At the ωB97X-D3(BJ) level, the transition state of the gas-phase oxidative addition Rh(hfac)(CO)2 + SiH2Cl2 → RhH(SiHCl2)(hfac)(CO)2 (singlet path; hfac: hexafluoroacetylacetonate) shows a magnitude of the imaginary vibrational frequency of 115 1/cm and a Σq_Hirshfeld (atoms of reactant 1) of 0.07 e. At the rev-vdW-DF2 level, the band of the Al-N stretch of NH2 bonded to Al and Mo (mixed with the wag of NH2 bonded to Al; 2 modes per cell) at the reacting site after the step N-H* + MoO2Cl2 → N-MoO2Cl* + HCl on (NH2 + H)/AlN(10-10) at full coverage (one NH2 atop each surface Al, one H atop each surface N) (cell area 0.9 nm²) (remark: not checked against measurements; the product may have lower forms; less sure, as it couples to atoms that were held) shows an I_IR per cell (E ⊥ surface) of 14 km/mol. At the PBEsol on r²SCAN geometries level, substitutional Fe on the N site in dititanium nitride in P42/mnm (remark: not checked against measurements) shows a solution energy of Fe relative to bulk Fe and N2 of 6.39 eV. At the rev-vdW-DF2 level, an ordered monolayer of the thiol C10H5F17S (R-SH → RS* + ½ H2, R = 1H,1H,2H,2H-perfluorodecyl) on unmodified iridium (111) (areal density 2.62 nm⁻², 1-molecule supercell) (remark: not checked against measurements) shows a surface work function prior to functionalisation of 5.79 eV. According to optB88-vdW//rev-vdW-DF2, HCHO(ads) → HCO(ads) + H(ads) on the Rh(100) surface (remark: not checked against measurements) has a reaction energy E_rxn, non-interacting separate adsorbates of -0.56 eV. At the LAK on r²SCAN geometries level, an O atom (bonded to 3 In and 1 Zn; 3.86 Å from the defect) at an O vacancy with one H 2.3 Å away (charge -1; as H on metal; the missing O was bonded to 1 In and 3 Zn; the metals nearest to the vacant site are In at 1.9 Å, Zn at 2.0 Å, Zn at 2.2 Å, Zn at 2.2 Å and In at 3.0 Å) in non-crystalline In-Zn oxide of metal composition In:Zn = 1:1 (remark: such values missed their lab check; a learned potential made the glass; it may ionize in a larger cell; metals trap two of the electrons, and in HSE06 such forms are almost never as stable as charge +1) shows a nuclear quadrupole coupling constant C_Q of ¹⁷O of -2.93 MHz. According to r²SCAN ΔSCF on r²SCAN+rVV10 geometries, a Ga atom (in C2H6Ga; bonded to 2 C, and to F and O of the surface) of reacted GaMe3 (split into C2H6Ga (on F and O) and CH3 (on Zn)) on fluorinated wurtzite-phase ZnO(10-10) carrying 11.9 F/nm² (surface coverage 0.75 nm⁻²) (remark: its lab check passed, but had no case like this; the surface is metastable, as it has a lower form; its calibration, in a metal, may not carry over; other products may be lower) has an E_B(Ga 2p3/2) (adsorbate-free surface E_vac = 0, calibrated to one experimental line) of 1123.56 eV. At the harmonic transition-state theory on optB88-vdW//rev-vdW-DF2 level, the elementary step MoCl5* → MoCl4* + Cl* on tetragonal MoSi2(112) (Si termination) with N(CH3)2 pre-adsorbed at 3.2 per nm² (surface cell area 1.24 nm²) (remark: the same calculation in rev-vdW-DF2 missed its lab check on clean surfaces' barriers; may be too fast, as any rise to the separated fragments isn't counted) shows a log10 of the forward rate constant in s⁻¹ at 200 °C of 9.5, a log10 of the forward rate constant in s⁻¹ at 300 °C of 10.1, a log10 of the forward rate constant in s⁻¹ at 400 °C of 10.5 and a log10 of the reactive sticking coefficient at 300 °C, neglecting site blocking by the layer of 0.0.